DFT results

At the r2SCAN, of the electrons alone, at long wavelengths level, C-type lutetium disilicate shows an index of refraction (n) of 1.761 and a birefringence magnitude of 0.063. As measured, Lu2Si2O7 (C2/m) has a refractive index of 1.74 (Ce-doped).
At the r2SCAN meta-GGA level, LaAl₁₁SiO₁₇N₂ [Cmc2₁] shows a calculated smallest direct band-gap energy E_g,dir of 4.39 eV.